Computed values

Crystal & Space group & Theory & Result \\
\hline
CuSeO4 & No. 11 & r2SCAN and HSE06 & highest polar longitudinal frequency 955 cm-1 \\
CaBe2Ge2-type Ir2YSi2 & - & r²SCAN & highest mode slope 4.3 cm-1/GPa; highest mode Gruneisen parameter 1.82; least Gruneisen parameter of modes from 50 cm-1 -0.5; bulk modulus 194 GPa \\